First-principles data

| formula | system | method | remark | result |
|---|---|---|---|---|
| amorphous Hf0.5Zr0.5O2 on amorphous SiO2 | Zr atom (bonded to 6 O at 2.03 to 2.44 Å; 2.1 Å from the defect's centre; 4.8 Å into the amorphous Hf0.5Zr0.5O2 from the other interface) at an O vacancy (charge 0; 5.6 Å into the amorphous Hf0.5Zr0.5O2 from the interface) in a stack | PBEsol ΔSCF on HSE06 geometries | atoms' shifts narrowly missed their lab check; one small model of the interface; includes a wider rearrangement of the stack | core-level Zr 3d binding-energy shift (relative to the mean line inside the amorphous Hf0.5Zr0.5O2 without the defect) -1.39 eV; initial-state part of the Zr 3d shift (relative to the mean line inside the amorphous Hf0.5Zr0.5O2 without the defect) -0.70 eV; final-state (screening) part of the Zr 3d shift (relative to the mean line inside the amorphous Hf0.5Zr0.5O2 without the defect) -0.69 eV |
| amorphous ZrO2 on amorphous Al2O3 | Zr atom (bonded to 1 H at 2.01 Å and 7 O at 2.08 to 2.48 Å; bonded to the added H; 4.9 Å into the amorphous ZrO2 from the interface) at interstitial H (charge -1; 5.2 Å into the amorphous ZrO2 from the interface) in a stack | PBEsol ΔSCF on HSE06 geometries | atoms' shifts narrowly missed their lab check; one small model of the interface; includes a wider rearrangement of the stack | core-level Zr 3d binding-energy shift (relative to the same atom without the defect) -0.29 eV; initial-state part of the Zr 3d shift (relative to the same atom without the defect) -0.15 eV; final-state (screening) part of the Zr 3d shift (relative to the same atom without the defect) -0.14 eV |